Simulation summary

[r2SCAN+D3(BJ)] SnZrS2Te2 (Cm): lowest optical phonon at the zone centre (negative if imaginary) = 39.01 cm⁻¹
[BEEF-vdW] Mo2SSe3 (C2/m): volume = 21.6 Å³ per atom
[HSE06 hybrid DFT] Na2CdI4 (No. 65): computed smallest direct gap = 3.472 eV
[MACE-MPA-0 (machine-learned potential)] WMoAgAl9 (No. 149): formation energy = -0.14 eV per atom
[r2SCAN meta-GGA] ordered In0.2Al0.8P0.6As0.4 (No. 119): formation energy = -0.63 eV per atom
[r2SCAN meta-GGA] MgInAlSe3S (P1): mean distance from S to its 3 nearest neighbours = 2.406 Å
[r2SCAN meta-GGA] MnCr2Te4 (No. 2): net magnetic moment = 0.00 μB per atom
[r2SCAN meta-GGA] MgSn2S3 (No. 164): volume = 22.4 Å³ per atom